First-principles data

* single N-for-O substitution in an amorphous InGaZnO₄ model obtained by cooling at 3 K ps⁻¹, original site bonds O–Ga 1.82 Å, O–Zn 1.91 Å, O–In 2.07 Å, EF = E_CBM, chemical potentials from ½N₂ and ½O₂: HISS (remark: a learned potential made the glass; not checked against measurements, and a related check on crystals missed; one site in one model) E^f (q = +1) 6.07 eV, E^f (q = -1) 3.88 eV
* O_ad on Cp/Mo(110) with a Cp surface density of 2.3 nm⁻², slab cell with a surface area of 1.75 nm²: optB88-vdW//rev-vdW-DF2 (remark: the same calculation in rev-vdW-DF2 missed its lab check on clean surfaces) ΔE_form (ref. H₂O(g) and H₂(g)) -1.99 eV
* MeCp adsorbed on Si-terminated ZrSi2(021) (axes c < a < b): r²SCAN+rVV10//rev-vdW-DF2 (remark: the same calculation in rev-vdW-DF2 missed its lab check) ΔE_form (ref. CH₄(g) and H₂(g)) 6.14 eV
* CH₂OH on Si-terminated Mo₃Si(110): optB88-vdW//rev-vdW-DF2 (remark: the same calculation in rev-vdW-DF2 missed its lab check) reaction energy to form it from the gases CH₄, H₂O and H₂ 0.83 eV
* Ru(CH₃C(CH₂)C(CH₂)CH₂)* on Ru(10-15): rev-vdW-DF2 (remark: this method missed its lab check) formation energy relative to Ru(s), CH₄(g) and H₂(g) 3.29 eV
* CH3C(C)OH adsorbed on Rh(111): r²SCAN+rVV10//rev-vdW-DF2 (remark: the same calculation in rev-vdW-DF2 missed its lab check; the slab's lower magnetic state isn't used) reaction energy to form it from the gases CH₄, H₂O and H₂ 2.58 eV
* Al(EtCp)(CH3) adsorbed on Al/Ni-terminated NiAl(110): optB88-vdW//rev-vdW-DF2 (remark: the same calculation in rev-vdW-DF2 missed its lab check) formation energy relative to Al(s), CH₄(g) and H₂(g) 5.97 eV
* SiN(C(CH₃)(NCH(CH₃)₂))(CH(CH₃)₂) surface species on Co(0001): r²SCAN+rVV10//rev-vdW-DF2 (remark: the same calculation in rev-vdW-DF2 missed its lab check; its magnetic state may differ from rev-vdW-DF2's) formation energy referenced to gas-phase CH₄, NH₃, SiH₄ and H₂ 5.47 eV
* cyclo-CH(Si)CHCHCHCH adsorbed on the Co/Si-terminated CoSi₂(110) surface: optB88-vdW//rev-vdW-DF2 (remark: the same calculation in rev-vdW-DF2 missed its lab check) reaction energy to form it from the gases SiH₄, CH₄ and H₂ 4.91 eV
* fluorine substituting for oxygen in amorphous indium gallium zinc oxide (In:Ga:Zn = 1:1:4), former O site (originally 3 × Zn at 1.87/1.92/1.93 Å, 1 × In at 2.24 Å), EF at CB edge, vs. 1/2 F₂ and 1/2 O₂: HSE06 (relaxed in HSE06) (remark: a learned potential made the glass; not checked against measurements; one site in one model) E^f (q = +1) -0.55 eV, E^f (q = -1) 0.41 eV
* OH adsorbed on the TiSi₂ (131) facet terminated by silicon and titanium (C54 structure, a axis shortest, c axis longest): RPBE//rev-vdW-DF2 (remark: the same calculation in rev-vdW-DF2 missed its lab check) ΔE_form (ref. H₂O(g) and H₂(g)) -1.18 eV
* fluorine substituting for oxygen in amorphous indium gallium zinc oxide (In:Ga:Zn = 10:1:1), in place of an O atom that had three In neighbors at 2.09, 2.15 and 2.18 Å, Fermi level at the bottom of the conduction band, with 1/2 F₂ and 1/2 O₂ as references: HSE06 (relaxed in HSE06) (remark: a learned potential made the glass; not checked against measurements; one site in one model) E^f (q = +1) -1.39 eV
* AlH adsorbed on Ni(111): r²SCAN+rVV10//rev-vdW-DF2 (remark: the same calculation in rev-vdW-DF2 missed its lab check) reaction energy for formation from Al(s) and H₂(g) -0.90 eV
* O vacancy occupied by a single H atom in amorphous In-Ga-Zn-O (In:Ga:Zn = 1:1:2), mean of 4 sites with 2 In + 2 Zn neighbors, EF = E_CBM, relative to ½O₂ and ½H₂: HSE06 (remark: a learned potential made the glass; not checked against measurements) E^f (q = +1) 3.20 eV
* cyclo-SiSiSi_ads at the Ir(111) surface: r²SCAN+rVV10//rev-vdW-DF2 (remark: the same calculation in rev-vdW-DF2 missed its lab check; an adsorbate's atoms are at most weakly bonded to each other) ΔE_form (ref. SiH₄(g) and H₂(g)) -4.65 eV
* interstitial hydrogen near the interface of SiO₂ with Si₀.₇₅Ge₀.₂₅(001) pseudomorphically strained to Si, 1.9 Å into the amorphous SiO2 from interface 2, bonded to 1 O at charge +1, bonded to 1 Si at charge -1, Fermi level at the VBM of Si0.75Ge0.25, against H2 molecules: HISS (remark: one site in one model; a lower state of another sort isn't counted; its depth differs with its charge; not checked against measurements) defect formation energy E_f for q = -1 2.29 eV
* Mo(NH)Cl adsorbed on Mo/N-terminated β-Mo2N(001): optB88-vdW//rev-vdW-DF2 (remark: the same calculation in rev-vdW-DF2 missed its lab check) E_form using solid Mo and HCl, NH₃ and H₂ gases as references -1.91 eV
* interstitial O in amorphous In-Ga-Zn oxide (In:Ga:Zn = 3:1:1), at a site where it rests at charge 0 as a peroxide ion, with O bonded to Zn at 1.96 Å, In at 2.22 Å, In at 2.26 Å, and O bonded to Ga at 2.03 Å, Zn at 2.05 Å, In at 2.59 Å, Fermi level at the conduction band minimum, against ½O2: r2SCAN (remark: a learned potential made the glass; not checked against measurements, and a related check on crystals missed; one site in one model) E^f (q = 0) 0.82 eV, E^f (q = -2) -0.56 eV
* interstitial Cl in amorphous In-Ga-Zn oxide (In:Ga:Zn = 3:2:1), at a site where it rests at charge -1 as a chloride ion, with Cl bonded to In at 2.56 Å, Zn at 2.64 Å, In at 2.94 Å, Fermi level at the conduction band minimum, against ½Cl2: DD-PBE0 (remark: a learned potential made the glass; not checked against measurements; one site in one model) E^f (q = -1) -1.01 eV
* oxygen vacancy (V_O) close to the interface between amorphous Al₂O₃ and amorphous In₃GaZn₂O₈, distance to interface 1 = 2.3 Å, in a-In₃GaZn₂O₈, neighbors 2 × Ga, 1 × Zn, EF − E_VBM(a-In₃GaZn₂O₈) = 0, μ from the O₂ molecule: HISS (remark: one site in one model; not checked against measurements) defect formation energy E_f for q = 0 4.15 eV
* CH₂NC adsorbed on the Al/Ir-terminated IrAl(110) surface: rev-vdW-DF2 (remark: this method missed its lab check) reaction energy to form it from the gases CH₄, NH₃ and H₂ 3.05 eV
* CH₂N(CH₂)CHCH adsorbate on Ni-terminated δ-Ni₂Si(100) (lattice axes b < a < c): optB88-vdW//rev-vdW-DF2 (remark: the same calculation in rev-vdW-DF2 missed its lab check) reaction energy to form it from the gases CH₄, NH₃ and H₂ 4.60 eV
* F-doped amorphous In-Zn-O (one F_O, In:Zn = 1:2), site: O, original coordination: 2 Zn (2.02, 2.04 Å) + 2 In (2.09, 2.16 Å), Fermi level: CBM, reference states: ½F₂ and ½O₂: r2SCAN (remark: a learned potential made the glass; not checked against measurements; one site in one model) E^f (q = +1) -1.66 eV
* Al(C₂H₅)Cl adsorbed on the Al/Sc-terminated Al₃Sc(111) surface: optB88-vdW//rev-vdW-DF2 (remark: the same calculation in rev-vdW-DF2 missed its lab check) E_form using solid Al and CH₄, HCl and H₂ gases as references -1.21 eV
* N on O's site in amorphous In-Ga-Zn oxide (In:Ga:Zn = 2:3:1), at an O site originally bonded to Ga at 1.81 Å, Ga at 1.87 Å, In at 2.25 Å, Fermi level at the conduction band minimum, against ½N2 and ½O2: DD-PBE0 (remark: a learned potential made the glass; not checked against measurements, and a related check on crystals missed; a single hole may be bound too weakly; one site in one model) E^f (q = 0) 4.71 eV
* near-interface V_Si in the Si(001)/SiO₂ system, interface model 3, 4-fold Si-coordinated site in Si, 4.8 Å away from interface 2, EF = EV(Si), μ from elemental Si: HISS (remark: one site in one model; not converged with the cell's size; not checked against measurements) defect formation energy E_f for q = +2 3.79 eV
* single-atom N adsorbate on the Si termination of tetragonal WSi₂(112): RPBE//rev-vdW-DF2 (remark: the same calculation in rev-vdW-DF2 missed its lab check) ΔE_form (ref. NH₃(g) and H₂(g)) 0.26 eV
* CH₃NH adsorbed on the Ni/Si-terminated NiSi(111) surface: rev-vdW-DF2 (remark: this method missed its lab check) reaction energy to form it from the gases CH₄, NH₃ and H₂ -0.19 eV
* BO on Al-terminated Al₃Ta(110): rev-vdW-DF2 (remark: this method missed its lab check) reaction energy to form it from the gases BH₃, H₂O and H₂ -1.78 eV
* N on O's site in amorphous In-Ga-Zn oxide (In:Ga:Zn = 2:2:1), at an O site originally bonded to In at 2.04 Å, In at 2.06 Å, In at 2.07 Å, Fermi level at the conduction band minimum, against ½N2 and ½O2: r2SCAN (remark: a learned potential made the glass; not checked against measurements, and a related check on crystals missed; a single hole may be bound too weakly; one site in one model) E^f (q = 0) 4.83 eV
* MoHCp2 adsorbed on Si-terminated hexagonal MoSi2(10-11): optB88-vdW//rev-vdW-DF2 (remark: the same calculation in rev-vdW-DF2 missed its lab check; the surface itself rearranges) formation energy relative to Mo(s), CH₄(g) and H₂(g) 9.98 eV
* H_i point defect near the interface of a-Al₂O₃ on a-InGa₃Zn₂O₈, d = 1.4 Å from interface 2 into a-InGa₃Zn₂O₈, bonding: 1 O (q = +1), 2 Ga (q = -1), EF = VBM of a-InGa₃Zn₂O₈, reference: molecular H₂: HSE06 (remark: one site in one model; not checked against measurements) defect formation energy E_f for q = +1 -2.93 eV, defect formation energy E_f for q = 0 2.45 eV, defect formation energy E_f for q = -1 4.41 eV